First-principles data

Formula	Space group	Case	Functional	Result
Cs3YBi2	Ibam	temperature: 300	Boltzmann equation in PET-MAD, on a structure that the potential relaxed and DFT didn't	mean lattice thermal conductivity at 300 K by the Boltzmann equation in a learned potential 0.32 W/(m K); lattice thermal conductivity in its best direction at 300 K by the Boltzmann equation in a learned potential 0.55 W/(m K); lattice thermal conductivity in its worst direction at 300 K by the Boltzmann equation in a learned potential 0.19 W/(m K); ratio of the best direction's lattice thermal conductivity to the worst's at 300 K by the Boltzmann equation in a learned potential 2.81; mean lattice thermal conductivity with one isotope of each element at 300 K by the Boltzmann equation in a learned potential 0.32 W/(m K); mean width of the phonons, as a share of their frequency, at 300 K by the Boltzmann equation in a learned potential 5.07 %
Zn3TeS2	Cmc21	temperature: 300	r2SCAN+rVV10	lattice thermal conductivity along c at 300 K by the Boltzmann equation in r2SCAN 15.54 W/(m K)
MgSi2C2	R-3m	-	DFT-r2SCAN	energy of formation -0.15 eV/atom
Fe8Co3Au	P4/mmm	-	DFT-r2SCAN	bulk modulus 182 GPa
Ta2NiRuB4	Cm	-	DFT-r2SCAN	volume 10.2 Å³/atom
Ba3C6F5	P3m1	-	r2SCAN, from the optical spectrum	plasma energy of the free electrons 3.14 eV
PtGeO4	P2/m	-	r2SCAN, at 300 K with vibrations	volume at 300 K with vibrations by r2SCAN 10.21 Å³ per atom
Co5Si9P	I-4	spin-orbit: if heavy	DFT-r2SCAN	phonon-limited resistivity at 300 K along the best direction in r2SCAN, with any correction for spin-orbit coupling 10.26 μΩ cm; ratio of the highest to the lowest resistivity by direction in r2SCAN, with any correction for spin-orbit coupling 1.00; phonon-limited resistivity at 77 K by Ziman's formula in r2SCAN, with any correction for spin-orbit coupling 0.88 μΩ cm; rise of the phonon-limited resistivity with temperature at 300 K in r2SCAN, with any correction for spin-orbit coupling 0.419 % per K; Drude lifetime of the electrons at 300 K in r2SCAN, with any correction for spin-orbit coupling 14.3 fs; plasma energy in r2SCAN, with any correction for spin-orbit coupling 5.78 eV
KNa2PO4	P-421c	-	DFT-r2SCAN	density 2.70 g/cm³; energy above competing phases 38 meV/atom; cohesive energy 4.56 eV/atom
Ba4InSb3O12	I41/amd	-	r2SCAN+rVV10	mean energy of the longitudinal polar phonons 53 meV; static permittivity behind the polarons 32.3
ScAl3N4	P63mc	-	DFT-r2SCAN	shear modulus 90.1 GPa; Young's modulus 233 GPa
CaMg3BiSb2Te	R-3m	-	optB86b-vdW	net moment 0.00 μB/atom